1. YAlN2 in Pmc2_1: G0W0 with the Wannier-Mott model (from r²SCAN) (remark: with the binding by the Wannier-Mott model) lowest zero-momentum exciton energy EX (G0W0/BSE) 3.42 eV
2. PbGeO3 in R-3: G0W0 with the Bethe-Salpeter equation (from r²SCAN) lowest zero-momentum exciton energy EX (G0W0/BSE) 4.42 eV, computed excitonic binding energy entering the optical bandgap 0.51 eV
3. ordered K0.5Na0.5NbO3 in Pm: G0W0 with the Bethe-Salpeter equation (from r²SCAN) lowest zero-momentum exciton energy EX (G0W0/BSE) 3.68 eV, computed excitonic binding energy entering the optical bandgap 0.36 eV